formula; method; E_f [eV/atom]; experiment
beta-silver bismuth selenide; DFT-PBE; -0.3; AgBiSe2 (P-3m1): formation enthalpy -94.1 kJ/mol (298 K, EMF)